Simulation summary

Cu2O(100) with 5.6 bridging OH/nm² (model of native copper oxide), reaction EtOH → OEt* + H* (by O-H scission; EtOH = ethanol), surface cell area 1.43 nm², p = 10 Pa; transition-state theory on rev-vdW-DF2//r2SCAN+rVV10 (remark: this method missed its lab check on sticking probabilities; with estimated vibrations); lg(k/s⁻¹) for the reaction starting from the adsorbed state, 250 °C: 5.6
OH-terminated amorphous SiO2 (4.1 OH nm⁻²), reaction O-[C3H9Si]* + SiH2(NEt2)2 → O-SiH2(NEt2)* + [C3H9Si]NEt2 (SiH2(NEt2)2 = bis(diethylamino)silane) at a full inhibitor layer of (dimethylamino)trimethylsilane (bound by SiMe3(NMe2) + H* → SiC3H9* + C2H7N; 2.8 per nm²), less one molecule per cell,, surface cell area 1.45 nm², p = 10 Pa; transition-state theory on rev-vdW-DF2//r2SCAN+rVV10 (remark: not checked against measurements; from a constrained structure, not a true saddle; one patch of a glass that a learned potential made; the slab has a lower form; with estimated vibrations); lg(k/s⁻¹) for the reaction starting from the adsorbed state, 250 °C: -9.5
wurtzite CoO(0001) with 5.7 bridging OH per nm² (a model of cobalt's native oxide), reaction [C6H5N]H* + MoCl5 → [C6H5N]MoCl4* + HCl at a full inhibitor layer of aniline (bound by aniline + OH* → C6H6N* + H2O; 3.6 per nm²), 1.40 nm² cell, gas at 10 Pa; transition-state theory on HSE06-D3(BJ)//r2SCAN+rVV10 (remark: not checked against measurements; from a constrained structure, not a true saddle; its electronic state is in doubt; the adsorbed precursor is ionized, so this holds only at about one per cell; with estimated vibrations); lg(k/s⁻¹) for the reaction starting from the adsorbed state, 400 °C: 5.2
bare W(110), reaction [C4H10O3P]* + Mo(PhEt)2 → [C4H10O3P]Mo(PhEt)* + PhEt (Mo(PhEt)2 = bis(ethylbenzene)molybdenum) at a full inhibitor layer of butylphosphonic acid (bound by BuPO3H2 → PC4H10O3* + ½ H2; 5.4 per nm²), less one molecule per cell,, 1.48 nm² cell, gas at 10 Pa; transition-state theory on optB88-vdW//r2SCAN+rVV10 (remark: not checked against measurements; from a constrained structure, not a true saddle; the reference layer relaxed to a lower form; with estimated vibrations); lg(k/s⁻¹) for the reaction starting from the adsorbed state, 250 °C: -18.2
OH-terminated amorphous Al2O3 (7.2 OH nm⁻²), reaction O-[C3H9Si]* + HfCl4 → O-HfCl3* + [C3H9Si]Cl at a full inhibitor layer of (dimethylamino)trimethylsilane (bound by SiMe3(NMe2) + H* → SiC3H9* + C2H7N; 2.7 per nm²), less one molecule per cell,, surface cell area 1.11 nm², p = 10 Pa; transition-state theory on optB88-vdW//r2SCAN+rVV10 (remark: not checked against measurements; one patch of a glass that a learned potential made; the slab has a lower form; with estimated vibrations); lg(k/s⁻¹) for the reaction starting from the adsorbed state, 250 °C: -4.2
hydroxylated m-ZrO2(-111) with 4.5 bridging OH/nm², reaction MoCp2H2 → MoH(C5H5)2* + H* (MoCp2H2 = bis(cyclopentadienyl)dihydridomolybdenum), surface cell area 1.33 nm², p = 10 Pa; transition-state theory on ωB97M-V//r2SCAN+rVV10 (remark: r2SCAN+rVV10 missed its lab check on sticking probabilities; includes a rearrangement of the surface; with estimated vibrations); lg(k/s⁻¹) for the reaction starting from the adsorbed state, 250 °C: -11.6
clean Mo(110) surface, reaction Ru(tmm)(CO)3 → C7H5O3Ru* + H* (by C-H scission; Ru(tmm)(CO)3 = tricarbonyl(trimethylenemethane)ruthenium) at a full inhibitor layer of butylphosphonic acid (bound by BuPO3H2 → PC4H10O3* + ½ H2; 5.9 per nm²), less one molecule per cell,, surface cell area 1.54 nm², p = 10 Pa; transition-state theory on rev-vdW-DF2//r2SCAN+rVV10 (remark: not checked against measurements; from a constrained structure, not a true saddle; the inhibitors move aside, over an unknown barrier; the reference layer relaxed to a lower form; with estimated vibrations); lg(k/s⁻¹) for the reaction starting from the adsorbed state, 250 °C: -43.7
clean Cu(111) surface, reaction [C2H3O2]* + MoCl5 → Cl* + [C2H3O2]MoCl4* at a full inhibitor layer of acetic acid (bound by AcOH → C2H3O2* + ½ H2; 6.7 per nm²), surface cell area 1.48 nm², p = 10 Pa; transition-state theory on optB88-vdW//r2SCAN+rVV10 (remark: not checked against measurements; a higher saddle may lie on the way; an unconfirmed saddle; the adsorbed precursor is ionized, so this holds only at about one per cell; with estimated vibrations); lg(k/s⁻¹) for the reaction starting from the adsorbed state, 400 °C: 3.4
clean Ru(0001) surface, reaction Ru(C6H6)(chd) → Ru(chd)* + C6H6* (Ru(C6H6)(chd) = (benzene)(1,3-cyclohexadiene)ruthenium) at a full inhibitor layer of acetic acid (bound by AcOH → C2H3O2* + ½ H2; 7.6 per nm²), surface cell area 1.57 nm², p = 10 Pa; transition-state theory on optB88-vdW//r2SCAN+rVV10 (remark: not checked against measurements; a structure isn't fully relaxed; a surface atom is drawn up, over an unknown barrier; from a constrained structure, not a true saddle; the top may be a constrained point on the way into the layer; with estimated vibrations); lg(k/s⁻¹) for the reaction starting from the adsorbed state, 250 °C: -40.6
NH2/NH-terminated amorphous Si3N4 (4.3 NH2/nm², 4.3 NH/nm²), reaction Ta(NtBu)(NMe2)3 → TaC10H27N4* (in which the surface's N-Si bond parts; Ta(NtBu)(NMe2)3 = (tert-butylimido)tris(dimethylamido)tantalum), surface cell area 1.16 nm², p = 10 Pa; transition-state theory on ωB97M-V//r2SCAN+rVV10 (remark: r2SCAN+rVV10 missed its lab check on sticking probabilities; crowded by its periodic images; its edge-sharing tetrahedra may be unusually reactive; one patch of a glass that a learned potential made; the slab has a lower form; with estimated vibrations); lg(k/s⁻¹) for the reaction starting from the adsorbed state, 250 °C: -0.3
OH-terminated amorphous HfO2 (6.7 OH nm⁻²), reaction O-H* + HfCp(NMe2)3 → O-Hf(C5H5)(NMe2)2* + HNMe2 (HfCp(NMe2)3 = (cyclopentadienyl)tris(dimethylamido)hafnium) at a full inhibitor layer of isopropanol (bound by iPrOH + OH* → C3H7O* + H2O; 5.0 per nm²), less one molecule per cell,, surface cell area 1.19 nm², p = 10 Pa; transition-state theory on ωB97M-V//r2SCAN+rVV10 (remark: not checked against measurements; from a constrained structure, not a true saddle; one patch of a glass that a learned potential made; with estimated vibrations); lg(k/s⁻¹) for the reaction starting from the adsorbed state, 250 °C: -32.3
OH-terminated amorphous Ta2O5 (4.7 OH nm⁻²), reaction HfCpCl3 → Hf(C5H5)Cl2* + Cl* (HfCpCl3 = trichloro(cyclopentadienyl)hafnium), surface cell area 1.27 nm², p = 10 Pa; transition-state theory on ωB97M-V//r2SCAN+rVV10 (remark: r2SCAN+rVV10 missed its lab check on sticking probabilities; includes a surface proton's move; one patch of a glass that a learned potential made; the saddle may be that of another motion; the slab has a lower form); lg(k/s⁻¹) for the reaction starting from the adsorbed state, 250 °C: 3.8
AlN(0001) with every outermost Al atom capped, 75% by NH2 and 25% by NH3, reaction N-H* + MoO2Cl2 → N-MoOCl2(OH)*, surface cell area 1.00 nm², p = 10 Pa; transition-state theory on optB88-vdW//r2SCAN+rVV10 (remark: r2SCAN+rVV10 missed its lab check on sticking probabilities; a higher saddle may lie on the way; includes a surface proton's move; other bonds change too; the polar slab has an unscreened field; with estimated vibrations); lg(k/s⁻¹) for the reaction starting from the adsorbed state, 250 °C: 9.8
H-terminated Si0.5Ge0.5(100)-(2×1) (one H per dimer atom), reaction PCl3 → PCl2* + Cl* (opening one of the surface's Si-Ge bonds), surface cell area 1.22 nm², p = 10 Pa; transition-state theory on HSE06-D3(BJ)//r2SCAN+rVV10 (remark: r2SCAN+rVV10 missed its lab check on sticking probabilities; a lower path may exist; one random arrangement of the alloy; with estimated vibrations); lg(k/s⁻¹) for the reaction starting from the adsorbed state, 250 °C: -1.4
H/Ge(100)-(2×1) at one H per dimer atom, reaction SiH4 → SiH3* + H*, surface cell area 1.28 nm², p = 10 Pa; transition-state theory on rev-vdW-DF2//r2SCAN+rVV10 (remark: this method missed its lab check on sticking probabilities; with estimated vibrations); lg(k/s⁻¹) for the reaction starting from the adsorbed state, 250 °C: -3.4
TiN(111) capped by 1 ML O in the next-layer N positions, with one in three O bearing H, reaction [C5H13O2Si]* + Ru(tmm)(CO)3 → [C5H13O2Si]Ru(tmm)(CO)2* + CO (Ru(tmm)(CO)3 = tricarbonyl(trimethylenemethane)ruthenium) at a full inhibitor layer of trimethoxy(propyl)silane (bound by Si(nPr)(OMe)3 + H* → SiC5H13O2* + CH4O; 1.8 per nm²), less one molecule per cell,, surface cell area 1.62 nm², p = 10 Pa; transition-state theory on optB88-vdW//r2SCAN+rVV10 (remark: not checked against measurements; with estimated vibrations); lg(k/s⁻¹) for the reaction starting from the adsorbed state, 250 °C: -3.7